Calculated properties

Compound	Case	Theory	Remark	Result
SiHN(C(CH3)(NCH3))(CH3)* → SiN(C(CH3)(NCH3))(CH3)* + H* on the Ni-terminated δ-Ni2Si(100) surface (b < a < c)	-	optB88-vdW//rev-vdW-DF2	not checked against measurements; the surface itself rearranges	ΔEr (each adsorbed species calculated separately) -0.01 eV
clean (-111) face of ZrO2 in the monoclinic phase	etch step F2(g) → F (on 1 O and 1 Zr) + F (on 1 Zr) (F2 breaking its F-F bond), 1.33 nm² cell	r2SCAN+rVV10	not checked against measurements	E_rxn (product minus isolated reactants) -2.47 eV
H-transfer step from adsorbed CCHCHC(CH)CHC to the Rh(111) surface, CCHCHC(CH)CHC* → CCHCHC(C)CHC* + H*	-	rev-vdW-DF2	not checked against measurements	ΔEr (each adsorbed species calculated separately) -0.15 eV
H-transfer step from adsorbed CH3C(CH2)(CH3)NH2 to the Ni(111) surface, CH3C(CH2)(CH3)NH2* → CH3C(CH)(CH3)NH2* + H*	-	optB88-vdW//rev-vdW-DF2	not checked against measurements	ΔEr (each adsorbed species calculated separately) -0.21 eV
amorphous Si3N4 network	reaction Si-N + NH3 → Si-NH2 + H-N of one molecule with one Si-N bond, at one 1.84 Å bond picked as typical, with the attacked Si bonded to 4 N, and the leaving N to 3 Si at angles of 102° and 118° to the bond	r2SCAN on r2SCAN+rVV10 geometries	the same calculation in r2SCAN+rVV10 missed its lab check on reaction energies; a learned potential made the glass; other bonds change too	net reaction energy E_rxn (reference: molecule in vacuum and empty glass matrix, negative values favorable) 1.74 eV
surface reaction NbBr5_ads + Si_ads → NbBr4_ads + SiBr_ads on Si-terminated NbSi2(10-12)	-	optB88-vdW//rev-vdW-DF2	this method puts whole depositions too far uphill	ΔEr (each adsorbed species calculated separately) -0.70 eV
reaction Ti(CH3)CpCl2* + H* → TiCpCl2* + CH4* on Al-terminated γ-TiAl(110)	-	r2SCAN+rVV10//rev-vdW-DF2	this method puts whole depositions too far uphill; the energy of spin polarization is rev-vdW-DF2's; the slab's lower magnetic state isn't used	ΔEr (each adsorbed species calculated separately) -0.66 eV
Zn(C2H5)(a) + RuOF4(a) → Zn(C2H5)F(a) + RuOF3(a) on a Ru(0001) surface	-	r2SCAN+rVV10//rev-vdW-DF2	this method puts whole depositions too far uphill	ΔEr (each adsorbed species calculated separately) -0.43 eV
bond cleavage in C2H5* to yield CH3* and CH2* on the Si-terminated TiSi(210) slab (bulk cell with b < c < a)	-	RPBE//rev-vdW-DF2	not checked against measurements	ΔEr (each adsorbed species calculated separately) 0.34 eV
reaction of an adsorbed hydrogen atom with IrCl* to yield HCl* and an adsorbed iridium atom on the Si-terminated IrSi(011) facet (unit cell with b < a < c)	-	optB88-vdW//rev-vdW-DF2	this method puts whole depositions too far uphill	ΔEr (each adsorbed species calculated separately) 1.35 eV
elementary step CCH2CHC* + O* → CCHCHC* + OH* on Ir(211)	-	RPBE//rev-vdW-DF2	not checked against measurements	ΔEr (each adsorbed species calculated separately) 0.09 eV
dissociation of adsorbed N(CH3)2 into adsorbed CH3NCH2 and H on the Al/Sc-terminated Al3Sc(111) surface	-	rev-vdW-DF2	not checked against measurements	ΔEr (each adsorbed species calculated separately) -0.46 eV
reaction TaCpN* → TaN* + (Cp)* on N-terminated ε-TaN(10-11)	-	rev-vdW-DF2	this method puts whole depositions too far uphill	ΔEr (each adsorbed species calculated separately) 0.73 eV
loss of one F atom from adsorbed SiH3F to the surface, forming SiH3* and F*, on Si-terminated TiSi2 (C54) (111)	-	rev-vdW-DF2	not checked against measurements	ΔEr (each adsorbed species calculated separately) 0.02 eV
H loss from Mo(N(CH3)2)4* to give Mo(CH3NCH2)(N(CH3)2)3* and H* on Mo(110) in the presence of 24.0 B adatoms per nm²	1.75 nm² cell	rev-vdW-DF2	this method puts whole depositions too far uphill; the search may have missed a lower arrangement of the layer	ΔEr (each adsorbed species calculated separately) -1.02 eV
OH-terminated amorphous HfO2 (6.7 OH nm⁻²)	reaction O-H* + HfCp2Cl2 → O-Hf(C5H5)Cl2* + CpH (HfCp2Cl2 = dichlorobis(cyclopentadienyl)hafnium) at a full inhibitor layer of aniline (bound by aniline + OH* → C6H6N* + H2O; 4.2 per nm²), less one molecule per cell,, 1.19 nm² cell	ωB97M-V//r2SCAN+rVV10	not checked against measurements; one patch of a glass that a learned potential made; other bonds change too	reaction energy before product desorption, relative to the separated reactants -0.22 eV; net reaction energy with reactants and products at infinite separation 0.05 eV
OH-terminated amorphous Al2O3 (7.2 OH nm⁻²)	reaction Mo(CO)6 → Mo(CO)5* + CO at a full inhibitor layer of ethanol (bound by EtOH + OH* → C2H5O* + H2O; 5.4 per nm²), less one molecule per cell,, 1.11 nm² cell	HSE06-D3(BJ)//r2SCAN+rVV10	not checked against measurements; one patch of a glass that a learned potential made; the slab has a lower form	reaction energy before product desorption, relative to the separated reactants 2.05 eV
amorphous SiO2 with 4.1 OH per nm²	reaction O-H* + (O)2AlMe* → (O)3Al* + CH4 (later ligand exchange; following O-H* + AlMe3 → O-AlMe2* + CH4 and then O-H* + O-AlMe2* → (O)2AlMe* + CH4; the grafted Al is bonded to two O and one OH of the surface), 1.45 nm² cell	r2SCAN+rVV10	not checked against measurements; one patch of a glass that a learned potential made	ΔE_rxn (separated products) 0.08 eV
Si(100)-(2×1), with one H on each dimer atom	reaction Si-H* + butanal → Si-(butanal·H)*, 1.18 nm² cell	HSE06-D3(BJ)//r2SCAN+rVV10	not checked against measurements	reaction energy before product desorption, relative to the separated reactants -1.90 eV
the reaction Mo(NH)Cl* → Mo(NH)* + Cl* on Mo/N-terminated β-Mo2N(001)	-	rev-vdW-DF2	this method puts whole depositions too far uphill; the program warned about an electronic state	ΔEr (each adsorbed species calculated separately) 0.87 eV
elementary step CH3C(CH2)N* + O* → CH3C(CH)N* + OH* on Co(0001)	-	optB88-vdW//rev-vdW-DF2	not checked against measurements	ΔEr (each adsorbed species calculated separately) 0.31 eV
W(110) with 0.9 F per nm² on its terrace	etch step *WF2 + *F → WF3(g) (the W is an adatom, and takes F from the terrace), 1.13 nm² cell	rev-vdW-DF2//r2SCAN+rVV10	not checked against measurements; the open-shell product is less sure	reaction energy including product desorption 5.46 eV; energy change on desorption of the gaseous product 5.41 eV
H-transfer step from adsorbed NH2N to the Cu(111) surface, NH2N* → NHN* + H*	-	RPBE//rev-vdW-DF2	not checked against measurements	ΔEr (each adsorbed species calculated separately) 0.42 eV
H-covered GaN(0001), with one Al atom in the nearest like top site that isn't bonded to the site	reaction H* + H* → H2(g) (recombinative desorption) at two neighbouring top atoms (Ga-H and Ga-H), H on three top atoms in four, 1.05 nm² cell	RPBE//r2SCAN+rVV10	not checked against measurements	ΔE_rxn (separated products) 1.97 eV; reaction energy with products still adsorbed 2.02 eV; ΔE_des of the gaseous product -0.06 eV